First-principles data

crystal  system  functional  remark  mean ICOHP in the unmodified structure for the back bonds to Y that remain intact when surface O binds 2 added H and is lifted [eV]  average ICOHP(O–Y) after modification over the back bonds that remain intact for a lifted surface O bound to 2 added H [eV]
initially bare bixbyite Y2O3(111), after adsorbing 9.3 HF per nm²  1.94 nm² cell  r²SCAN+rVV10  a rebuilt layer, which a real surface needn't reach; from a provisional projection  -4.44  -2.51